DFT results

r2SCAN+rVV10 run on Al2SeS (space group R3m, #160), (0001) plane strained biaxially by +1.2% finished: energy relative to the unstrained cell = 2.699 meV/atom, mean in-plane stress, positive in tension = 1.566 GPa
SevenNet-l3i5 (machine-learned potential) run on Ni9Sn2Sb (space group I4/mmm, #139) finished: shear modulus (Hill average) = 48.67 GPa, Young's modulus (Hill average) = 133.5 GPa, elastic constant C11 = 223.9 GPa, elastic constant C12 = 140.2 GPa, elastic constant C13 = 154.8 GPa, elastic constant C33 = 205.2 GPa
DFT (r2SCAN) run on BaTi2HfO6 (space group R32, #155), at p = 6 GPa finished: magnetic moment = 0.19 μB per atom
DFT (PBE) run on Na3ClI2 (space group P-3m1, #164) finished: formation energy = -1.50 eV per atom
DFT (PBE) run on LiSbZr2O6 (space group P4/mmm, #123) finished: volume = 14.0 Å³ per atom
PBE+D3(BJ) run on GeSiC2 (space group P-6m2, #187) finished: lattice constant a = 3.161 Å, lattice constant c = 6.692 Å, density = 3.577 g/cm³, mean distance to the nearest neighbour = 1.825 Å, shortest distance from Si to its first shell of neighbours = 1.825 Å, longest distance from Si to its first shell of neighbours = 1.825 Å
DFT (PBEsol) run on Fe3CoNi8 (space group P2/m, #10) finished: density of states within about 0.4 eV of the Fermi level = 0.799 states/eV per atom, spin polarisation near the Fermi level = -50.09 %, largest spin moment on one atom = 2.776 μB
DFT (LDA) run on Ag2Cu3NiSn2 (space group Amm2, #38) finished: density of states within about 0.2 eV of the Fermi level = 0.393 states/eV per atom